Simulation summary

Formula & Theory & Remark & Result \\
\hline
InP$_{1-x}$Sb$_x$ (x = 0.5625)/In$_x$Ga$_{1-x}$Sb (x = 0.375) interface, coherently strained to (001)-oriented In$_{0.375}$Ga$_{0.625}$Sb & HSE06+SOC & - & conduction band step from InP$_{0.4375}$Sb$_{0.5625}$ to In$_{0.375}$Ga$_{0.625}$Sb 0.188 eV; valence band step from In$_{0.375}$Ga$_{0.625}$Sb to InP$_{0.4375}$Sb$_{0.5625}$ -0.279 eV; computed E$_g$(InP$_{0.4375}$Sb$_{0.5625}$) 0.343 eV; computed E$_g$(In$_{0.375}$Ga$_{0.625}$Sb) 0.252 eV \\
Ge/Si0.28125Ge0.71875 on Si0.125Ge0.875(001) & HSE06+SOC & - & conduction band step from Ge to Si$_{0.28125}$Ge$_{0.71875}$ -0.0888 eV; valence band step from Si$_{0.28125}$Ge$_{0.71875}$ to Ge 0.230 eV; computed E$_g$(Ge) 0.707 eV; computed E$_g$(Si$_{0.28125}$Ge$_{0.71875}$) 0.848 eV \\
β-AlIn$_x$Ga$_{1-x}$O$_3$ (x = 0.5)/β-AlGaO$_3$ interface, coherently strained to (010)-oriented β-Ga$_2$O$_3$ & a dielectric-dependent hybrid+SOC & - & conduction band step from β-AlIn$_{0.5}$Ga$_{0.5}$O$_3$ to β-AlGaO$_3$ 1.04 eV; computed E$_g$(β-AlIn$_{0.5}$Ga$_{0.5}$O$_3$) 5.14 eV; computed E$_g$(β-AlGaO$_3$) 6.12 eV \\
In0.5Ga0.5As/In0.5Al0.375Ga0.125As0.625Sb0.375 on InP(001) & HSE06+SOC & - & conduction band step from In$_{0.5}$Ga$_{0.5}$As to In$_{0.5}$Al$_{0.375}$Ga$_{0.125}$As$_{0.625}$Sb$_{0.375}$ 0.532 eV; valence band step from In$_{0.5}$Al$_{0.375}$Ga$_{0.125}$As$_{0.625}$Sb$_{0.375}$ to In$_{0.5}$Ga$_{0.5}$As -0.254 eV; computed E$_g$(In$_{0.5}$Ga$_{0.5}$As) 0.652 eV; computed E$_g$(In$_{0.5}$Al$_{0.375}$Ga$_{0.125}$As$_{0.625}$Sb$_{0.375}$) 0.931 eV \\
Si$_{1-x}$Ge$_x$ (x = 0.78125)/Si$_{1-x}$Ge$_x$ (x = 0.28125) interface, coherently strained to (110)-oriented Si$_{0.875}$Sn$_{0.125}$ & HSE06+SOC & - & conduction band step from Si$_{0.21875}$Ge$_{0.78125}$ to Si$_{0.71875}$Ge$_{0.28125}$ -0.294 eV; valence band step from Si$_{0.71875}$Ge$_{0.28125}$ to Si$_{0.21875}$Ge$_{0.78125}$ 0.376 eV; computed E$_g$(Si$_{0.21875}$Ge$_{0.78125}$) 0.875 eV; computed E$_g$(Si$_{0.71875}$Ge$_{0.28125}$) 0.957 eV \\
NaNbO3/LaGa0.25Sc0.75O3 on SrTiO3(001) & a dielectric-dependent hybrid+SOC & this method failed a lab check: barrier for electrons & conduction band step from NaNbO$_3$ to LaGa$_{0.25}$Sc$_{0.75}$O$_3$ 3.09 eV \\
Zn$_x$Cd$_{1-x}$Se (x = 0.5625)/Zn$_x$Cd$_{1-x}$Se (x = 0.8125) interface, coherently strained to (001)-oriented Zn$_{0.75}$Cd$_{0.25}$Se & HSE06+SOC & - & conduction band step from Zn$_{0.5625}$Cd$_{0.4375}$Se to Zn$_{0.8125}$Cd$_{0.1875}$Se 0.221 eV; valence band step from Zn$_{0.8125}$Cd$_{0.1875}$Se to Zn$_{0.5625}$Cd$_{0.4375}$Se 0.0326 eV; computed E$_g$(Zn$_{0.5625}$Cd$_{0.4375}$Se) 1.79 eV; computed E$_g$(Zn$_{0.8125}$Cd$_{0.1875}$Se) 2.04 eV \\
GaAs/In$_{0.4375}$Al$_{0.125}$Ga$_{0.4375}$P interface, coherently strained to (110)-oriented GaAs & HSE06+SOC & - & conduction band step from GaAs to In$_{0.4375}$Al$_{0.125}$Ga$_{0.4375}$P 0.279 eV; valence band step from In$_{0.4375}$Al$_{0.125}$Ga$_{0.4375}$P to GaAs 0.537 eV; computed E$_g$(GaAs) 1.30 eV; computed E$_g$(In$_{0.4375}$Al$_{0.125}$Ga$_{0.4375}$P) 2.12 eV \\
In$_x$Ga$_{1-x}$As (x = 0.875)/In$_x$Ga$_{1-x}$As (x = 0.75) interface, coherently strained to (001)-oriented In$_{0.75}$Al$_{0.25}$As & HSE06+SOC & - & conduction band step from In$_{0.875}$Ga$_{0.125}$As to In$_{0.75}$Ga$_{0.25}$As 0.0231 eV; valence band step from In$_{0.75}$Ga$_{0.25}$As to In$_{0.875}$Ga$_{0.125}$As 0.0390 eV; computed E$_g$(In$_{0.875}$Ga$_{0.125}$As) 0.353 eV; computed E$_g$(In$_{0.75}$Ga$_{0.25}$As) 0.415 eV \\
Zn$_{0.5625}$Cd$_{0.4375}$S$_{0.625}$Te$_{0.375}$/Hg$_x$Mg$_{1-x}$S (x = 0.5625) interface, coherently strained to (001)-oriented Zn$_{0.4375}$Mg$_{0.5625}$Se & HSE06+SOC & - & conduction band step from Zn$_{0.5625}$Cd$_{0.4375}$S$_{0.625}$Te$_{0.375}$ to Hg$_{0.5625}$Mg$_{0.4375}$S -0.674 eV; valence band step from Hg$_{0.5625}$Mg$_{0.4375}$S to Zn$_{0.5625}$Cd$_{0.4375}$S$_{0.625}$Te$_{0.375}$ 0.887 eV; computed E$_g$(Zn$_{0.5625}$Cd$_{0.4375}$S$_{0.625}$Te$_{0.375}$) 1.58 eV; computed E$_g$(Hg$_{0.5625}$Mg$_{0.4375}$S) 1.79 eV \\
Cd$_x$Mg$_{1-x}$Se (x = 0.0625)/InP interface, coherently strained to (110)-oriented Cd$_{0.0625}$Mg$_{0.9375}$Se & HSE06+SOC & this method failed a lab check: barrier for electrons & conduction band step from Cd$_{0.0625}$Mg$_{0.9375}$Se to InP -0.746 eV \\
β-Al$_{0.25}$In$_{0.25}$Ga$_{1.5}$O$_3$/β-Al$_x$In$_{1-x}$GaO$_3$ (x = 0.5) interface, coherently strained to ($\bar{2}$01)-oriented β-Al$_{0.25}$In$_{0.25}$Ga$_{1.5}$O$_3$ & a dielectric-dependent hybrid+SOC & - & conduction band step from β-Al$_{0.25}$In$_{0.25}$Ga$_{1.5}$O$_3$ to β-Al$_{0.5}$In$_{0.5}$GaO$_3$ 0.0564 eV; computed E$_g$(β-Al$_{0.25}$In$_{0.25}$Ga$_{1.5}$O$_3$) 4.95 eV; computed E$_g$(β-Al$_{0.5}$In$_{0.5}$GaO$_3$) 4.75 eV \\
InAs$_{1-x}$P$_x$ (x = 0.875)/In$_{0.625}$Ga$_{0.375}$As$_{0.625}$P$_{0.375}$ interface, coherently strained to (001)-oriented InP & HSE06+SOC & - & conduction band step from InAs$_{0.125}$P$_{0.875}$ to In$_{0.625}$Ga$_{0.375}$As$_{0.625}$P$_{0.375}$ -0.129 eV; valence band step from In$_{0.625}$Ga$_{0.375}$As$_{0.625}$P$_{0.375}$ to InAs$_{0.125}$P$_{0.875}$ -0.234 eV; computed E$_g$(InAs$_{0.125}$P$_{0.875}$) 1.23 eV; computed E$_g$(In$_{0.625}$Ga$_{0.375}$As$_{0.625}$P$_{0.375}$) 0.871 eV \\
In$_x$Ga$_{1-x}$As (x = 0.125)/In$_x$Al$_{1-x}$P (x = 0.6875) interface, coherently strained to (001)-oriented In$_{0.6875}$Al$_{0.3125}$P & HSE06+SOC & - & conduction band step from In$_{0.125}$Ga$_{0.875}$As to In$_{0.6875}$Al$_{0.3125}$P 0.514 eV; valence band step from In$_{0.6875}$Al$_{0.3125}$P to In$_{0.125}$Ga$_{0.875}$As 0.641 eV; computed E$_g$(In$_{0.125}$Ga$_{0.875}$As) 0.946 eV; computed E$_g$(In$_{0.6875}$Al$_{0.3125}$P) 2.10 eV \\
Al$_x$Ga$_{1-x}$As (x = 0.125)/In$_x$Ga$_{1-x}$As (x = 0.1875) interface, coherently strained to (110)-oriented GaAs & HSE06+SOC & - & conduction band step from Al$_{0.125}$Ga$_{0.875}$As to In$_{0.1875}$Ga$_{0.8125}$As -0.212 eV; valence band step from In$_{0.1875}$Ga$_{0.8125}$As to Al$_{0.125}$Ga$_{0.875}$As -0.172 eV; computed E$_g$(Al$_{0.125}$Ga$_{0.875}$As) 1.44 eV; computed E$_g$(In$_{0.1875}$Ga$_{0.8125}$As) 1.06 eV \\
Hg0.375Zn0.625S0.625Se0.375/Zn0.25Cd0.1875Mg0.5625S on GaAs(001) & HSE06+SOC & - & conduction band step from Hg$_{0.375}$Zn$_{0.625}$S$_{0.625}$Se$_{0.375}$ to Zn$_{0.25}$Cd$_{0.1875}$Mg$_{0.5625}$S 1.01 eV; valence band step from Zn$_{0.25}$Cd$_{0.1875}$Mg$_{0.5625}$S to Hg$_{0.375}$Zn$_{0.625}$S$_{0.625}$Se$_{0.375}$ 0.994 eV; computed E$_g$(Hg$_{0.375}$Zn$_{0.625}$S$_{0.625}$Se$_{0.375}$) 1.56 eV; computed E$_g$(Zn$_{0.25}$Cd$_{0.1875}$Mg$_{0.5625}$S) 3.57 eV \\
Si$_{0.3125}$Ge$_{0.5625}$Sn$_{0.125}$/Ge interface, coherently strained to (110)-oriented Ge & HSE06+SOC & - & conduction band step from Si$_{0.3125}$Ge$_{0.5625}$Sn$_{0.125}$ to Ge 0.0493 eV; valence band step from Ge to Si$_{0.3125}$Ge$_{0.5625}$Sn$_{0.125}$ -0.0521 eV; computed E$_g$(Si$_{0.3125}$Ge$_{0.5625}$Sn$_{0.125}$) 0.719 eV; computed E$_g$(Ge) 0.716 eV \\
Ba$_x$Ca$_{1-x}$ZrO$_3$ (x = 0.5)/Sr$_x$Pb$_{1-x}$HfO$_3$ (x = 0.5) interface, coherently strained to (001)-oriented KTa$_{0.75}$Nb$_{0.25}$O$_3$ & a dielectric-dependent hybrid+SOC & this method failed a lab check: barrier for electrons & conduction band step from Ba$_{0.5}$Ca$_{0.5}$ZrO$_3$ to Sr$_{0.5}$Pb$_{0.5}$HfO$_3$ -0.446 eV \\
InAs/In$_{0.8125}$Al$_{0.1875}$As$_{0.125}$P$_{0.875}$ interface, coherently strained to (001)-oriented In$_{0.75}$Al$_{0.25}$As & HSE06+SOC & - & conduction band step from InAs to In$_{0.8125}$Al$_{0.1875}$As$_{0.125}$P$_{0.875}$ 0.651 eV; valence band step from In$_{0.8125}$Al$_{0.1875}$As$_{0.125}$P$_{0.875}$ to InAs 0.412 eV; computed E$_g$(InAs) 0.316 eV; computed E$_g$(In$_{0.8125}$Al$_{0.1875}$As$_{0.125}$P$_{0.875}$) 1.38 eV \\
InAs$_{1-x}$P$_x$ (x = 0.9375)/InAs$_{1-x}$P$_x$ (x = 0.6875) interface, coherently strained to (001)-oriented InP & HSE06+SOC & - & conduction band step from InAs$_{0.0625}$P$_{0.9375}$ to InAs$_{0.3125}$P$_{0.6875}$ -0.119 eV; valence band step from InAs$_{0.3125}$P$_{0.6875}$ to InAs$_{0.0625}$P$_{0.9375}$ -0.170 eV; computed E$_g$(InAs$_{0.0625}$P$_{0.9375}$) 1.31 eV; computed E$_g$(InAs$_{0.3125}$P$_{0.6875}$) 1.02 eV \\
AlSb/In$_{0.1875}$Al$_{0.25}$Ga$_{0.5625}$Sb interface, coherently strained to (110)-oriented GaSb & HSE06+SOC & - & conduction band step from AlSb to In$_{0.1875}$Al$_{0.25}$Ga$_{0.5625}$Sb -0.223 eV; valence band step from In$_{0.1875}$Al$_{0.25}$Ga$_{0.5625}$Sb to AlSb -0.400 eV; computed E$_g$(AlSb) 1.43 eV; computed E$_g$(In$_{0.1875}$Al$_{0.25}$Ga$_{0.5625}$Sb) 0.810 eV \\
Zn0.25Cd0.75Se/Zn0.4375Cd0.125Mg0.4375Se on Zn0.25Cd0.75Se(001) & HSE06+SOC & - & conduction band step from Zn$_{0.25}$Cd$_{0.75}$Se to Zn$_{0.4375}$Cd$_{0.125}$Mg$_{0.4375}$Se 0.665 eV; valence band step from Zn$_{0.4375}$Cd$_{0.125}$Mg$_{0.4375}$Se to Zn$_{0.25}$Cd$_{0.75}$Se 0.241 eV; computed E$_g$(Zn$_{0.25}$Cd$_{0.75}$Se) 1.54 eV; computed E$_g$(Zn$_{0.4375}$Cd$_{0.125}$Mg$_{0.4375}$Se) 2.44 eV \\
BaZr$_x$Ti$_{1-x}$O$_3$ (x = 0.25)/Ba$_x$Pb$_{1-x}$SnO$_3$ (x = 0.5) interface, coherently strained to (001)-oriented BaSnO$_3$ & a dielectric-dependent hybrid+SOC & this method failed a lab check: barrier for electrons & conduction band step from BaZr$_{0.25}$Ti$_{0.75}$O$_3$ to Ba$_{0.5}$Pb$_{0.5}$SnO$_3$ -0.400 eV \\
In$_{0.1875}$Al$_{0.375}$Ga$_{0.4375}$N/GaN interface, coherently strained to (0001)-oriented GaN & HSE06+SOC & - & conduction band step from In$_{0.1875}$Al$_{0.375}$Ga$_{0.4375}$N to GaN 0.0969 eV; computed E$_g$(In$_{0.1875}$Al$_{0.375}$Ga$_{0.4375}$N) 3.20 eV; computed E$_g$(GaN) 3.22 eV \\